Calculated properties

compound  symmetry  theory  average volume per atom [Å³ per atom]
TaC2  P6/mmm, no. 191  GGA-PBEsol  8.9